Relaxed structures from a DFT study of these cases:
- a 2-atom Sb cluster on Ir(111)
- a single Sb adatom on Ir(111)
- a 3-atom Sb cluster on Ir(111)
- a 4-atom Sb cluster on Ir(111)
- a 5-atom Sb cluster on Ir(111)
- a 6-atom Sb cluster on Ir(111)

They can include metastable forms and reference structures, such as a clean host or a free molecule. Learned potentials proposed many of the starting structures, and made any amorphous part.

A slab (Ir64Sb), relaxed in r2SCAN+rVV10 with the first 32 atoms held:
65
Lattice="10.8442 0 0 5.4221 9.3913 0 0 0 25.1" pbc="T T F"
Ir 1.356 0.783 2
Ir 4.067 0.783 2
Ir 6.778 0.783 2
Ir 9.489 0.783 2
Ir 2.711 3.13 2
Ir 5.422 3.13 2
Ir 8.133 3.13 2
Ir 10.844 3.13 2
Ir 4.067 5.478 2
Ir 6.778 5.478 2
Ir 9.489 5.478 2
Ir 12.2 5.478 2
Ir 5.422 7.826 2
Ir 8.133 7.826 2
Ir 10.844 7.826 2
Ir 13.555 7.826 2
Ir 2.711 1.565 4.214
Ir 5.422 1.565 4.214
Ir 8.133 1.565 4.214
Ir 10.844 1.565 4.214
Ir 4.067 3.913 4.214
Ir 6.778 3.913 4.214
Ir 9.489 3.913 4.214
Ir 12.2 3.913 4.214
Ir 5.422 6.261 4.214
Ir 8.133 6.261 4.214
Ir 10.844 6.261 4.214
Ir 13.555 6.261 4.214
Ir 6.778 8.609 4.214
Ir 9.489 8.609 4.214
Ir 12.2 8.609 4.214
Ir 14.911 8.609 4.214
Ir 0 0 6.379
Ir 2.71 0.013 6.418
Ir 5.421 -0.001 6.379
Ir 8.132 -0.001 6.392
Ir 1.367 2.341 6.417
Ir 4.053 2.34 6.418
Ir 6.771 2.348 6.393
Ir 9.493 2.348 6.393
Ir 2.71 4.695 6.379
Ir 5.419 4.689 6.393
Ir 8.132 4.695 6.389
Ir 10.845 4.689 6.394
Ir 4.066 7.043 6.392
Ir 6.78 7.047 6.393
Ir 9.483 7.047 6.394
Ir 12.198 7.042 6.391
Ir 1.319 0.762 8.626
Ir 4.104 0.761 8.628
Ir 6.783 0.779 8.56
Ir 9.485 0.779 8.56
Ir 5.452 3.148 8.574
Ir 8.133 3.127 8.564
Ir 10.815 3.148 8.575
Ir 2.711 3.174 8.627
Ir 4.066 5.485 8.56
Ir 6.775 5.48 8.564
Ir 9.491 5.48 8.564
Ir 12.201 5.485 8.56
Ir 5.417 7.825 8.56
Ir 8.133 7.792 8.575
Ir 10.851 7.824 8.56
Ir 13.556 7.826 8.565
Sb 2.711 1.566 10.687

A slab (Ir64Sb), relaxed in r2SCAN+rVV10 with the first 32 atoms held:
65
Lattice="10.8442 0 0 5.4221 9.3913 0 0 0 25.1" pbc="T T F"
Ir 1.356 0.783 2
Ir 4.067 0.783 2
Ir 6.778 0.783 2
Ir 9.489 0.783 2
Ir 2.711 3.13 2
Ir 5.422 3.13 2
Ir 8.133 3.13 2
Ir 10.844 3.13 2
Ir 4.067 5.478 2
Ir 6.778 5.478 2
Ir 9.489 5.478 2
Ir 12.2 5.478 2
Ir 5.422 7.826 2
Ir 8.133 7.826 2
Ir 10.844 7.826 2
Ir 13.555 7.826 2
Ir 2.711 1.565 4.214
Ir 5.422 1.565 4.214
Ir 8.133 1.565 4.214
Ir 10.844 1.565 4.214
Ir 4.067 3.913 4.214
Ir 6.778 3.913 4.214
Ir 9.489 3.913 4.214
Ir 12.2 3.913 4.214
Ir 5.422 6.261 4.214
Ir 8.133 6.261 4.214
Ir 10.844 6.261 4.214
Ir 13.555 6.261 4.214
Ir 6.778 8.609 4.214
Ir 9.489 8.609 4.214
Ir 12.2 8.609 4.214
Ir 14.911 8.609 4.214
Ir 2.712 -0.001 6.395
Ir 5.422 0.002 6.388
Ir 8.132 -0.001 6.395
Ir 1.364 2.353 6.391
Ir 4.072 2.358 6.397
Ir 6.772 2.358 6.397
Ir 9.48 2.353 6.391
Ir 2.723 4.695 6.397
Ir 5.422 4.695 6.415
Ir 8.121 4.695 6.397
Ir 10.844 4.696 6.395
Ir 4.073 7.034 6.397
Ir 6.771 7.034 6.397
Ir 9.486 7.042 6.388
Ir 12.201 7.042 6.388
Ir 5.422 9.381 6.391
Ir 1.355 0.783 8.563
Ir 4.064 0.773 8.564
Ir 6.779 0.772 8.564
Ir 9.489 0.783 8.563
Ir 2.685 3.115 8.563
Ir 5.422 3.07 8.63
Ir 8.158 3.115 8.564
Ir 10.844 3.129 8.563
Ir 4.014 5.508 8.63
Ir 6.829 5.508 8.629
Ir 9.497 5.481 8.563
Ir 12.19 5.481 8.564
Ir 8.14 7.832 8.563
Ir 10.844 7.826 8.56
Ir 13.547 7.832 8.564
Ir 5.421 7.855 8.564
Sb 5.422 4.695 10.677

A slab (Ir64Sb), relaxed in RPBE with the first 32 atoms held:
65
Lattice="10.9924 0 0 5.4962 9.5197 0 0 0 25.4431" pbc="T T F"
Ir 1.375 0.794 2.027
Ir 4.122 0.794 2.027
Ir 6.871 0.794 2.027
Ir 9.619 0.794 2.027
Ir 2.748 3.173 2.027
Ir 5.496 3.173 2.027
Ir 8.244 3.173 2.027
Ir 10.992 3.173 2.027
Ir 4.122 5.553 2.027
Ir 6.871 5.553 2.027
Ir 9.619 5.553 2.027
Ir 12.367 5.553 2.027
Ir 5.496 7.933 2.027
Ir 8.244 7.933 2.027
Ir 10.992 7.933 2.027
Ir 13.74 7.933 2.027
Ir 2.748 1.586 4.272
Ir 5.496 1.586 4.272
Ir 8.244 1.586 4.272
Ir 10.992 1.586 4.272
Ir 4.122 3.966 4.272
Ir 6.871 3.966 4.272
Ir 9.619 3.966 4.272
Ir 12.367 3.966 4.272
Ir 5.496 6.347 4.272
Ir 8.244 6.347 4.272
Ir 10.992 6.347 4.272
Ir 13.74 6.347 4.272
Ir 6.871 8.727 4.272
Ir 9.619 8.727 4.272
Ir 12.367 8.727 4.272
Ir 15.115 8.727 4.272
Ir 0 0 6.463
Ir 2.748 0.013 6.503
Ir 5.495 -0.001 6.464
Ir 8.243 -0.001 6.477
Ir 1.385 2.373 6.502
Ir 4.108 2.372 6.503
Ir 6.863 2.381 6.478
Ir 9.623 2.38 6.478
Ir 2.747 4.76 6.464
Ir 5.493 4.753 6.478
Ir 8.243 4.759 6.474
Ir 10.993 4.753 6.478
Ir 4.121 7.139 6.477
Ir 6.873 7.144 6.478
Ir 9.613 7.144 6.478
Ir 12.364 7.139 6.476
Ir 1.337 0.772 8.74
Ir 4.16 0.771 8.742
Ir 6.876 0.789 8.673
Ir 9.614 0.789 8.673
Ir 2.748 3.217 8.741
Ir 5.526 3.191 8.687
Ir 8.245 3.17 8.677
Ir 10.962 3.191 8.688
Ir 4.122 5.56 8.673
Ir 6.868 5.555 8.677
Ir 9.621 5.555 8.677
Ir 12.368 5.56 8.673
Ir 5.491 7.932 8.673
Ir 8.245 7.898 8.688
Ir 10.999 7.931 8.673
Ir 13.741 7.933 8.678
Sb 2.748 1.587 10.829

A slab (Ir64Sb), relaxed in PBEsol with the first 32 atoms held:
65
Lattice="10.834 0 0 5.417 9.3825 0 0 0 25.0764" pbc="T T F"
Ir 1.355 0.782 1.998
Ir 4.063 0.782 1.998
Ir 6.772 0.782 1.998
Ir 9.48 0.782 1.998
Ir 2.708 3.127 1.998
Ir 5.417 3.127 1.998
Ir 8.125 3.127 1.998
Ir 10.834 3.127 1.998
Ir 4.063 5.473 1.998
Ir 6.772 5.473 1.998
Ir 9.48 5.473 1.998
Ir 12.188 5.473 1.998
Ir 5.417 7.819 1.998
Ir 8.125 7.819 1.998
Ir 10.834 7.819 1.998
Ir 13.542 7.819 1.998
Ir 2.708 1.564 4.21
Ir 5.417 1.564 4.21
Ir 8.125 1.564 4.21
Ir 10.834 1.564 4.21
Ir 4.063 3.909 4.21
Ir 6.772 3.909 4.21
Ir 9.48 3.909 4.21
Ir 12.189 3.909 4.21
Ir 5.417 6.255 4.21
Ir 8.125 6.255 4.21
Ir 10.834 6.255 4.21
Ir 13.542 6.255 4.21
Ir 6.772 8.601 4.21
Ir 9.48 8.601 4.21
Ir 12.188 8.601 4.21
Ir 14.897 8.601 4.21
Ir 0 0 6.376
Ir 2.709 0.013 6.412
Ir 5.417 0 6.376
Ir 8.126 0.001 6.387
Ir 1.365 2.339 6.412
Ir 4.052 2.34 6.412
Ir 6.766 2.347 6.39
Ir 9.486 2.348 6.39
Ir 2.709 4.691 6.376
Ir 5.416 4.686 6.39
Ir 8.126 4.691 6.387
Ir 10.836 4.686 6.39
Ir 4.064 7.037 6.387
Ir 6.776 7.041 6.39
Ir 9.476 7.041 6.39
Ir 12.188 7.037 6.388
Ir 1.318 0.761 8.613
Ir 4.098 0.761 8.611
Ir 6.777 0.778 8.551
Ir 9.473 0.778 8.551
Ir 5.446 3.144 8.567
Ir 8.125 3.125 8.556
Ir 10.805 3.144 8.567
Ir 2.708 3.168 8.612
Ir 4.062 5.48 8.551
Ir 6.769 5.474 8.556
Ir 9.482 5.474 8.556
Ir 12.188 5.48 8.551
Ir 5.41 7.815 8.551
Ir 8.125 7.785 8.567
Ir 10.84 7.816 8.551
Ir 13.542 7.819 8.555
Sb 2.709 1.564 10.678

A slab (Ir64Sb2), relaxed in r2SCAN+rVV10 with the first 32 atoms held:
66
Lattice="10.8442 0 0 5.4221 9.3913 0 0 0 25.1" pbc="T T F"
Ir 1.356 0.783 2
Ir 4.067 0.783 2
Ir 6.778 0.783 2
Ir 9.489 0.783 2
Ir 2.711 3.13 2
Ir 5.422 3.13 2
Ir 8.133 3.13 2
Ir 10.844 3.13 2
Ir 4.067 5.478 2
Ir 6.778 5.478 2
Ir 9.489 5.478 2
Ir 12.2 5.478 2
Ir 5.422 7.826 2
Ir 8.133 7.826 2
Ir 10.844 7.826 2
Ir 13.555 7.826 2
Ir 2.711 1.565 4.214
Ir 5.422 1.565 4.214
Ir 8.133 1.565 4.214
Ir 10.844 1.565 4.214
Ir 4.067 3.913 4.214
Ir 6.778 3.913 4.214
Ir 9.489 3.913 4.214
Ir 12.2 3.913 4.214
Ir 5.422 6.261 4.214
Ir 8.133 6.261 4.214
Ir 10.844 6.261 4.214
Ir 13.555 6.261 4.214
Ir 6.778 8.609 4.214
Ir 9.489 8.609 4.214
Ir 12.2 8.609 4.214
Ir 14.911 8.609 4.214
Ir 10.837 0 6.39
Ir 4.066 2.335 6.389
Ir 9.485 2.342 6.39
Ir 12.198 2.347 6.39
Ir 6.78 2.351 6.38
Ir 5.43 4.7 6.392
Ir 8.138 4.701 6.398
Ir 10.843 4.708 6.392
Ir 13.544 4.702 6.389
Ir 4.071 7.044 6.38
Ir 6.784 7.045 6.398
Ir 9.486 7.042 6.409
Ir 12.193 7.057 6.421
Ir 8.143 9.384 6.392
Ir 10.852 9.378 6.421
Ir 13.542 9.384 6.41
Ir 1.348 0.785 8.56
Ir 4.037 0.823 8.566
Ir 6.769 0.831 8.621
Ir 9.515 0.798 8.571
Ir 2.71 3.13 8.559
Ir 5.418 3.135 8.556
Ir 8.128 3.121 8.557
Ir 10.843 3.122 8.56
Ir 9.489 5.413 8.619
Ir 12.22 5.433 8.566
Ir 4.068 5.473 8.556
Ir 6.748 5.461 8.564
Ir 5.411 7.826 8.557
Ir 13.593 7.794 8.621
Ir 8.077 7.859 8.619
Ir 10.844 7.826 8.694
Sb 9.296 6.932 10.708
Sb 12.353 8.697 10.716

A slab (Ir64Sb2), relaxed in RPBE with the first 32 atoms held:
66
Lattice="10.9924 0 0 5.4962 9.5197 0 0 0 25.4431" pbc="T T F"
Ir 1.375 0.794 2.027
Ir 4.122 0.794 2.027
Ir 6.871 0.794 2.027
Ir 9.619 0.794 2.027
Ir 2.748 3.173 2.027
Ir 5.496 3.173 2.027
Ir 8.244 3.173 2.027
Ir 10.992 3.173 2.027
Ir 4.122 5.553 2.027
Ir 6.871 5.553 2.027
Ir 9.619 5.553 2.027
Ir 12.367 5.553 2.027
Ir 5.496 7.933 2.027
Ir 8.244 7.933 2.027
Ir 10.992 7.933 2.027
Ir 13.74 7.933 2.027
Ir 2.748 1.586 4.272
Ir 5.496 1.586 4.272
Ir 8.244 1.586 4.272
Ir 10.992 1.586 4.272
Ir 4.122 3.966 4.272
Ir 6.871 3.966 4.272
Ir 9.619 3.966 4.272
Ir 12.367 3.966 4.272
Ir 5.496 6.347 4.272
Ir 8.244 6.347 4.272
Ir 10.992 6.347 4.272
Ir 13.74 6.347 4.272
Ir 6.871 8.727 4.272
Ir 9.619 8.727 4.272
Ir 12.367 8.727 4.272
Ir 15.115 8.727 4.272
Ir 10.986 0 6.475
Ir 4.122 2.367 6.474
Ir 6.872 2.383 6.464
Ir 9.615 2.374 6.475
Ir 12.364 2.379 6.475
Ir 5.504 4.764 6.476
Ir 8.249 4.765 6.482
Ir 10.991 4.772 6.477
Ir 13.729 4.766 6.474
Ir 4.126 7.14 6.464
Ir 6.877 7.141 6.482
Ir 9.616 7.138 6.494
Ir 12.359 7.154 6.506
Ir 8.254 9.513 6.477
Ir 11.001 9.507 6.506
Ir 13.727 9.512 6.495
Ir 1.366 0.796 8.673
Ir 4.092 0.835 8.679
Ir 6.861 0.843 8.735
Ir 9.645 0.809 8.684
Ir 2.747 3.173 8.671
Ir 5.492 3.178 8.669
Ir 8.239 3.163 8.67
Ir 10.991 3.165 8.673
Ir 4.124 5.548 8.669
Ir 6.84 5.536 8.677
Ir 9.619 5.487 8.732
Ir 12.388 5.507 8.679
Ir 5.485 7.933 8.67
Ir 13.779 7.901 8.735
Ir 8.188 7.967 8.732
Ir 10.992 7.933 8.809
Sb 9.423 7.027 10.85
Sb 12.522 8.816 10.858

A slab (Ir64Sb2), relaxed in PBEsol with the first 32 atoms held:
66
Lattice="10.834 0 0 5.417 9.3825 0 0 0 25.0764" pbc="T T F"
Ir 1.355 0.782 1.998
Ir 4.063 0.782 1.998
Ir 6.772 0.782 1.998
Ir 9.48 0.782 1.998
Ir 2.708 3.127 1.998
Ir 5.417 3.127 1.998
Ir 8.125 3.127 1.998
Ir 10.834 3.127 1.998
Ir 4.063 5.473 1.998
Ir 6.772 5.473 1.998
Ir 9.48 5.473 1.998
Ir 12.188 5.473 1.998
Ir 5.417 7.819 1.998
Ir 8.125 7.819 1.998
Ir 10.834 7.819 1.998
Ir 13.542 7.819 1.998
Ir 2.708 1.564 4.21
Ir 5.417 1.564 4.21
Ir 8.125 1.564 4.21
Ir 10.834 1.564 4.21
Ir 4.063 3.909 4.21
Ir 6.772 3.909 4.21
Ir 9.48 3.909 4.21
Ir 12.189 3.909 4.21
Ir 5.417 6.255 4.21
Ir 8.125 6.255 4.21
Ir 10.834 6.255 4.21
Ir 13.542 6.255 4.21
Ir 6.772 8.601 4.21
Ir 9.48 8.601 4.21
Ir 12.188 8.601 4.21
Ir 14.897 8.601 4.21
Ir 10.828 0.001 6.387
Ir 1.353 2.345 6.387
Ir 4.063 2.335 6.385
Ir 6.774 2.349 6.376
Ir 9.477 2.34 6.387
Ir 5.425 4.696 6.387
Ir 8.13 4.696 6.394
Ir 10.833 4.702 6.389
Ir 13.534 4.697 6.385
Ir 4.067 7.037 6.376
Ir 6.778 7.038 6.394
Ir 9.477 7.035 6.402
Ir 12.183 7.049 6.416
Ir 8.135 9.376 6.389
Ir 10.842 9.372 6.416
Ir 13.532 9.376 6.407
Ir 5.414 3.134 8.548
Ir 8.121 3.119 8.549
Ir 4.066 5.467 8.548
Ir 5.408 7.819 8.549
Ir 1.347 0.787 8.552
Ir 4.036 0.823 8.559
Ir 6.765 0.83 8.609
Ir 9.506 0.797 8.565
Ir 2.709 3.128 8.55
Ir 10.835 3.119 8.552
Ir 9.48 5.409 8.607
Ir 12.21 5.429 8.559
Ir 6.744 5.458 8.558
Ir 13.581 7.789 8.609
Ir 8.07 7.851 8.607
Ir 10.837 7.82 8.663
Sb 9.312 6.94 10.697
Sb 12.324 8.679 10.707

A slab (Ir64Sb3), relaxed in r2SCAN+rVV10 with the first 32 atoms held:
67
Lattice="10.8442 0 0 5.4221 9.3913 0 0 0 25.1" pbc="T T F"
Ir 1.356 0.783 2
Ir 4.067 0.783 2
Ir 6.778 0.783 2
Ir 9.489 0.783 2
Ir 2.711 3.13 2
Ir 5.422 3.13 2
Ir 8.133 3.13 2
Ir 10.844 3.13 2
Ir 4.067 5.478 2
Ir 6.778 5.478 2
Ir 9.489 5.478 2
Ir 12.2 5.478 2
Ir 5.422 7.826 2
Ir 8.133 7.826 2
Ir 10.844 7.826 2
Ir 13.555 7.826 2
Ir 2.711 1.565 4.214
Ir 5.422 1.565 4.214
Ir 8.133 1.565 4.214
Ir 10.844 1.565 4.214
Ir 4.067 3.913 4.214
Ir 6.778 3.913 4.214
Ir 9.489 3.913 4.214
Ir 12.2 3.913 4.214
Ir 5.422 6.261 4.214
Ir 8.133 6.261 4.214
Ir 10.844 6.261 4.214
Ir 13.555 6.261 4.214
Ir 6.778 8.609 4.214
Ir 9.489 8.609 4.214
Ir 12.2 8.609 4.214
Ir 14.911 8.609 4.214
Ir 1.354 2.345 6.389
Ir 4.066 2.336 6.386
Ir 9.486 2.336 6.385
Ir 6.776 2.355 6.378
Ir 5.425 4.705 6.394
Ir 8.128 4.705 6.395
Ir 10.849 4.709 6.386
Ir 13.549 4.71 6.387
Ir 4.071 7.042 6.409
Ir 6.777 7.048 6.409
Ir 9.483 7.042 6.409
Ir 12.199 7.056 6.427
Ir 8.143 9.383 6.386
Ir 10.853 9.378 6.415
Ir 13.544 9.377 6.415
Ir 16.255 9.384 6.386
Ir 1.355 0.789 8.555
Ir 4.039 0.82 8.56
Ir 6.777 0.834 8.612
Ir 9.514 0.819 8.56
Ir 2.708 3.12 8.554
Ir 5.423 3.119 8.552
Ir 8.132 3.119 8.552
Ir 10.847 3.119 8.554
Ir 4.062 5.404 8.614
Ir 6.778 5.442 8.566
Ir 9.494 5.404 8.613
Ir 12.2 5.422 8.558
Ir 5.456 7.863 8.613
Ir 8.099 7.863 8.613
Ir 10.836 7.819 8.696
Ir 13.563 7.819 8.696
Sb 4.281 6.902 10.708
Sb 9.273 6.901 10.708
Sb 12.2 8.781 10.754

A slab (Ir64Sb3), relaxed in r2SCAN+rVV10 with the first 32 atoms held:
67
Lattice="10.8442 0 0 5.4221 9.3913 0 0 0 25.1" pbc="T T F"
Ir 1.356 0.783 2
Ir 4.067 0.783 2
Ir 6.778 0.783 2
Ir 9.489 0.783 2
Ir 2.711 3.13 2
Ir 5.422 3.13 2
Ir 8.133 3.13 2
Ir 10.844 3.13 2
Ir 4.067 5.478 2
Ir 6.778 5.478 2
Ir 9.489 5.478 2
Ir 12.2 5.478 2
Ir 5.422 7.826 2
Ir 8.133 7.826 2
Ir 10.844 7.826 2
Ir 13.555 7.826 2
Ir 2.711 1.565 4.214
Ir 5.422 1.565 4.214
Ir 8.133 1.565 4.214
Ir 10.844 1.565 4.214
Ir 4.067 3.913 4.214
Ir 6.778 3.913 4.214
Ir 9.489 3.913 4.214
Ir 12.2 3.913 4.214
Ir 5.422 6.261 4.214
Ir 8.133 6.261 4.214
Ir 10.844 6.261 4.214
Ir 13.555 6.261 4.214
Ir 6.778 8.609 4.214
Ir 9.489 8.609 4.214
Ir 12.2 8.609 4.214
Ir 14.911 8.609 4.214
Ir 5.416 0.001 6.39
Ir 1.359 2.343 6.389
Ir 4.064 2.342 6.39
Ir 6.777 2.348 6.388
Ir 9.491 2.337 6.388
Ir 2.717 4.701 6.397
Ir 5.418 4.709 6.397
Ir 8.125 4.702 6.387
Ir 10.853 4.701 6.386
Ir 4.068 7.044 6.409
Ir 9.487 7.049 6.389
Ir 12.208 7.046 6.397
Ir 6.773 7.056 6.416
Ir 5.431 9.381 6.416
Ir 8.125 9.387 6.404
Ir 13.564 9.381 6.397
Ir 1.337 0.846 8.615
Ir 4.095 0.799 8.567
Ir 6.769 0.792 8.561
Ir 9.462 0.826 8.563
Ir 2.708 3.123 8.556
Ir 5.426 3.118 8.561
Ir 8.133 3.13 8.558
Ir 10.838 3.143 8.556
Ir 4.071 5.406 8.614
Ir 6.802 5.433 8.563
Ir 9.496 5.467 8.556
Ir 12.172 5.462 8.56
Ir 8.179 7.778 8.615
Ir 10.837 7.827 8.556
Ir 13.495 7.865 8.614
Ir 5.431 7.831 8.681
Sb 14.73 6.939 10.707
Sb 6.969 8.719 10.722
Sb 5.417 7.814 12.835

A slab (Ir64Sb3), relaxed in RPBE with the first 32 atoms held:
67
Lattice="10.9924 0 0 5.4962 9.5197 0 0 0 25.4431" pbc="T T F"
Ir 1.375 0.794 2.027
Ir 4.122 0.794 2.027
Ir 6.871 0.794 2.027
Ir 9.619 0.794 2.027
Ir 2.748 3.173 2.027
Ir 5.496 3.173 2.027
Ir 8.244 3.173 2.027
Ir 10.992 3.173 2.027
Ir 4.122 5.553 2.027
Ir 6.871 5.553 2.027
Ir 9.619 5.553 2.027
Ir 12.367 5.553 2.027
Ir 5.496 7.933 2.027
Ir 8.244 7.933 2.027
Ir 10.992 7.933 2.027
Ir 13.74 7.933 2.027
Ir 2.748 1.586 4.272
Ir 5.496 1.586 4.272
Ir 8.244 1.586 4.272
Ir 10.992 1.586 4.272
Ir 4.122 3.966 4.272
Ir 6.871 3.966 4.272
Ir 9.619 3.966 4.272
Ir 12.367 3.966 4.272
Ir 5.496 6.347 4.272
Ir 8.244 6.347 4.272
Ir 10.992 6.347 4.272
Ir 13.74 6.347 4.272
Ir 6.871 8.727 4.272
Ir 9.619 8.727 4.272
Ir 12.367 8.727 4.272
Ir 15.115 8.727 4.272
Ir 1.373 2.377 6.474
Ir 4.122 2.368 6.47
Ir 6.869 2.388 6.463
Ir 9.616 2.368 6.47
Ir 5.499 4.769 6.478
Ir 8.239 4.769 6.48
Ir 10.997 4.774 6.47
Ir 13.734 4.774 6.471
Ir 4.127 7.138 6.494
Ir 6.87 7.145 6.493
Ir 9.613 7.138 6.494
Ir 12.366 7.153 6.512
Ir 8.254 9.512 6.47
Ir 11.001 9.506 6.5
Ir 13.73 9.506 6.5
Ir 16.477 9.512 6.471
Ir 1.373 0.799 8.668
Ir 4.094 0.831 8.673
Ir 6.87 0.845 8.726
Ir 9.644 0.83 8.673
Ir 2.745 3.162 8.667
Ir 5.497 3.161 8.665
Ir 8.244 3.161 8.664
Ir 10.996 3.162 8.667
Ir 4.117 5.478 8.727
Ir 6.871 5.516 8.679
Ir 9.624 5.478 8.727
Ir 12.366 5.496 8.671
Ir 5.53 7.971 8.727
Ir 8.21 7.971 8.726
Ir 10.984 7.926 8.811
Ir 13.749 7.926 8.811
Sb 9.4 6.996 10.85
Sb 4.34 6.996 10.85
Sb 12.367 8.901 10.897

A slab (Ir64Sb3), relaxed in PBEsol with the first 32 atoms held:
67
Lattice="10.834 0 0 5.417 9.3825 0 0 0 25.0764" pbc="T T F"
Ir 1.355 0.782 1.998
Ir 4.063 0.782 1.998
Ir 6.772 0.782 1.998
Ir 9.48 0.782 1.998
Ir 2.708 3.127 1.998
Ir 5.417 3.127 1.998
Ir 8.125 3.127 1.998
Ir 10.834 3.127 1.998
Ir 4.063 5.473 1.998
Ir 6.772 5.473 1.998
Ir 9.48 5.473 1.998
Ir 12.188 5.473 1.998
Ir 5.417 7.819 1.998
Ir 8.125 7.819 1.998
Ir 10.834 7.819 1.998
Ir 13.542 7.819 1.998
Ir 2.708 1.564 4.21
Ir 5.417 1.564 4.21
Ir 8.125 1.564 4.21
Ir 10.834 1.564 4.21
Ir 4.063 3.909 4.21
Ir 6.772 3.909 4.21
Ir 9.48 3.909 4.21
Ir 12.189 3.909 4.21
Ir 5.417 6.255 4.21
Ir 8.125 6.255 4.21
Ir 10.834 6.255 4.21
Ir 13.542 6.255 4.21
Ir 6.772 8.601 4.21
Ir 9.48 8.601 4.21
Ir 12.188 8.601 4.21
Ir 14.897 8.601 4.21
Ir 1.355 2.343 6.384
Ir 4.064 2.336 6.382
Ir 9.479 2.336 6.382
Ir 6.772 2.352 6.375
Ir 5.422 4.7 6.392
Ir 8.121 4.7 6.391
Ir 10.839 4.703 6.384
Ir 13.538 4.703 6.384
Ir 4.068 7.035 6.402
Ir 6.771 7.041 6.405
Ir 9.474 7.035 6.402
Ir 12.188 7.048 6.42
Ir 8.135 9.377 6.385
Ir 10.842 9.372 6.41
Ir 13.535 9.372 6.41
Ir 16.242 9.376 6.384
Ir 1.355 0.792 8.549
Ir 2.705 3.116 8.547
Ir 5.418 3.118 8.545
Ir 8.124 3.118 8.545
Ir 10.837 3.116 8.547
Ir 4.038 0.819 8.556
Ir 6.772 0.834 8.603
Ir 9.505 0.819 8.556
Ir 4.058 5.4 8.602
Ir 6.771 5.441 8.564
Ir 9.484 5.401 8.602
Ir 12.188 5.418 8.554
Ir 5.452 7.856 8.602
Ir 8.091 7.856 8.602
Ir 10.828 7.814 8.661
Ir 13.549 7.814 8.661
Sb 4.253 6.911 10.697
Sb 9.289 6.911 10.697
Sb 12.188 8.748 10.743

A slab (Ir64Sb3), relaxed in RPBE with the first 32 atoms held:
67
Lattice="10.9924 0 0 5.4962 9.5197 0 0 0 25.4431" pbc="T T F"
Ir 1.375 0.794 2.027
Ir 4.122 0.794 2.027
Ir 6.871 0.794 2.027
Ir 9.619 0.794 2.027
Ir 2.748 3.173 2.027
Ir 5.496 3.173 2.027
Ir 8.244 3.173 2.027
Ir 10.992 3.173 2.027
Ir 4.122 5.553 2.027
Ir 6.871 5.553 2.027
Ir 9.619 5.553 2.027
Ir 12.367 5.553 2.027
Ir 5.496 7.933 2.027
Ir 8.244 7.933 2.027
Ir 10.992 7.933 2.027
Ir 13.74 7.933 2.027
Ir 2.748 1.586 4.272
Ir 5.496 1.586 4.272
Ir 8.244 1.586 4.272
Ir 10.992 1.586 4.272
Ir 4.122 3.966 4.272
Ir 6.871 3.966 4.272
Ir 9.619 3.966 4.272
Ir 12.367 3.966 4.272
Ir 5.496 6.347 4.272
Ir 8.244 6.347 4.272
Ir 10.992 6.347 4.272
Ir 13.74 6.347 4.272
Ir 6.871 8.727 4.272
Ir 9.619 8.727 4.272
Ir 12.367 8.727 4.272
Ir 15.115 8.727 4.272
Ir 5.49 0 6.473
Ir 1.377 2.373 6.474
Ir 4.119 2.374 6.473
Ir 6.87 2.38 6.471
Ir 9.62 2.37 6.47
Ir 2.755 4.767 6.482
Ir 5.491 4.774 6.481
Ir 8.236 4.767 6.47
Ir 11.001 4.765 6.468
Ir 4.124 7.141 6.494
Ir 9.614 7.146 6.474
Ir 12.376 7.142 6.482
Ir 6.864 7.154 6.502
Ir 5.505 9.507 6.502
Ir 8.236 9.515 6.488
Ir 13.75 9.508 6.482
Ir 4.153 0.811 8.68
Ir 6.862 0.804 8.673
Ir 9.591 0.839 8.675
Ir 1.356 0.856 8.731
Ir 2.746 3.166 8.669
Ir 5.501 3.161 8.673
Ir 8.245 3.173 8.67
Ir 10.986 3.186 8.668
Ir 4.126 5.479 8.73
Ir 6.896 5.507 8.675
Ir 9.626 5.542 8.668
Ir 12.337 5.536 8.673
Ir 8.29 7.885 8.731
Ir 10.985 7.935 8.669
Ir 13.678 7.974 8.73
Ir 5.505 7.938 8.808
Sb 14.928 7.032 10.866
Sb 7.066 8.839 10.884
Sb 5.488 7.923 13.042

A slab (Ir64Sb3), relaxed in PBEsol with the first 32 atoms held:
67
Lattice="10.834 0 0 5.417 9.3825 0 0 0 25.0764" pbc="T T F"
Ir 1.355 0.782 1.998
Ir 4.063 0.782 1.998
Ir 6.772 0.782 1.998
Ir 9.48 0.782 1.998
Ir 2.708 3.127 1.998
Ir 5.417 3.127 1.998
Ir 8.125 3.127 1.998
Ir 10.834 3.127 1.998
Ir 4.063 5.473 1.998
Ir 6.772 5.473 1.998
Ir 9.48 5.473 1.998
Ir 12.188 5.473 1.998
Ir 5.417 7.819 1.998
Ir 8.125 7.819 1.998
Ir 10.834 7.819 1.998
Ir 13.542 7.819 1.998
Ir 2.708 1.564 4.21
Ir 5.417 1.564 4.21
Ir 8.125 1.564 4.21
Ir 10.834 1.564 4.21
Ir 4.063 3.909 4.21
Ir 6.772 3.909 4.21
Ir 9.48 3.909 4.21
Ir 12.189 3.909 4.21
Ir 5.417 6.255 4.21
Ir 8.125 6.255 4.21
Ir 10.834 6.255 4.21
Ir 13.542 6.255 4.21
Ir 6.772 8.601 4.21
Ir 9.48 8.601 4.21
Ir 12.188 8.601 4.21
Ir 14.897 8.601 4.21
Ir 5.411 0.001 6.386
Ir 1.357 2.342 6.385
Ir 4.061 2.34 6.386
Ir 6.771 2.345 6.383
Ir 9.482 2.337 6.383
Ir 2.714 4.697 6.393
Ir 5.414 4.703 6.393
Ir 8.119 4.697 6.383
Ir 10.842 4.696 6.381
Ir 4.064 7.037 6.402
Ir 6.767 7.049 6.41
Ir 9.478 7.042 6.385
Ir 12.196 7.039 6.393
Ir 5.425 9.373 6.41
Ir 8.118 9.378 6.4
Ir 13.551 9.373 6.393
Ir 2.706 3.121 8.548
Ir 8.126 3.128 8.549
Ir 10.828 3.14 8.547
Ir 9.488 5.462 8.547
Ir 10.827 7.82 8.548
Ir 1.338 0.843 8.602
Ir 4.091 0.798 8.561
Ir 6.763 0.793 8.552
Ir 9.455 0.824 8.556
Ir 5.422 3.115 8.552
Ir 4.066 5.401 8.601
Ir 6.795 5.43 8.556
Ir 12.163 5.458 8.554
Ir 8.171 7.774 8.602
Ir 13.482 7.858 8.601
Ir 5.426 7.824 8.661
Sb 14.724 6.937 10.7
Sb 6.955 8.706 10.717
Sb 5.412 7.808 12.835
